Computed values

When strontium palladium gold silicide (SrPdAuSi₂) (I-4m2, no. 119) (+2.4% strain applied along the [110] axis) is calculated with DFT-r2SCAN, the electronic density of states near the Fermi level (within about 0.2 eV) is 0.408 states/eV per atom, the E(ε) − E(0) is 2.667 meV per atom and the tension-positive uniaxial stress is 1.852 GPa.